DFT results

Compound & Case & Theory & Remark & Result \\
\hline
bare W(110) & reaction Hf(NMe2)4 → C8H23HfN4* + H* (by C-H scission; Hf(NMe2)4 = tetrakis(dimethylamido)hafnium) at a full inhibitor layer of 3-hexyne (bound by hexyne → C6H9* + ½ H2; 3.4 per nm²), 1.48 nm² cell, gas at 10 Pa & transition-state theory on optB88-vdW//r2SCAN+rVV10 & not checked against measurements; a product has no bond to the surface, and might desorb; an unconfirmed saddle; with estimated vibrations & log10 of the reverse rate constant in s⁻¹ (250 °C) 4.4 \\
amorphous HfO₂ surface with an OH density of 6.7 nm⁻² & reaction O-H* + HfCp(NMe2)3 → O-Hf(C5H5)(NMe2)2* + HNMe2 (HfCp(NMe2)3 = (cyclopentadienyl)tris(dimethylamido)hafnium) at a full inhibitor layer of aniline (bound by aniline + OH* → C6H6N* + H2O; 4.2 per nm²), 10 Pa gas pressure, 1.19 nm² cell & transition-state theory on optB88-vdW//r2SCAN+rVV10 & not checked against measurements; a spectator ligand has slipped on or left its metal; a surface atom is drawn up, over an unknown barrier; an unconfirmed saddle; one patch of a glass that a learned potential made; with estimated vibrations & log10 of the reverse rate constant in s⁻¹ (250 °C) 8.3 \\
clean Ru(0001) & reaction RuCp2 → C10H9Ru* + H* (by C-H scission; RuCp2 = bis(cyclopentadienyl)ruthenium) at a full inhibitor layer of (dimethylamino)trimethylsilane (bound by SiMe3(NMe2) → SiC5H14N* + ½ H2; 1.9 per nm²), less one molecule per cell,, 10 Pa gas pressure, 1.57 nm² cell & transition-state theory on optB88-vdW//r2SCAN+rVV10 & not checked against measurements; other bonds change too; the inhibitors move aside, over an unknown barrier; with estimated vibrations & log10 of the reverse rate constant in s⁻¹ (250 °C) 8.9; log10 of the reaction probability per collision (250 °C) 0.0 \\
bare TiN(100) slab & reaction Ru(tmm)(CO)3 → Ru(tmm)(CO)2* + CO* (Ru(tmm)(CO)3 = tricarbonyl(trimethylenemethane)ruthenium) at a full inhibitor layer of N,N-dimethylaniline (bound by PhNMe2 → C8H10N* + ½ H2; 2.2 per nm²), 10 Pa gas pressure, 1.78 nm² cell & transition-state theory on r2SCAN+rVV10 & not checked against measurements; with estimated vibrations & log10 of the reverse rate constant in s⁻¹ (250 °C) 5.1 \\
amorphous Al₂O₃ surface with an OH density of 7.2 nm⁻² & reaction O-H* + GaCl3 → O-GaCl2* + HCl, 10 Pa gas pressure, 1.11 nm² cell & transition-state theory on optB88-vdW//r2SCAN+rVV10 & r2SCAN+rVV10 missed its lab check on sticking probabilities; one patch of a glass that a learned potential made; other bonds change too; the saddle covers only part of the step; the slab has a lower form; with estimated vibrations & log10 of the reverse rate constant in s⁻¹ (250 °C) 9.8; log10 of the reaction probability per collision (250 °C) -0.1 \\